Calculated properties

Task: estimate the rev-vdW-DF2 result for atomic F on the Ru/Si-terminated CsCl-type RuSi(110) surface (1.4 F atoms per nm², energetically preferred site).
Answer: lowest of the three F normal-mode frequencies in a rigid host 94 cm⁻¹, second lowest of the three F normal-mode frequencies in a rigid host 121 cm⁻¹ and frozen-host frequency of the hardest of the three vibrational modes of the fluorine atom 590 cm⁻¹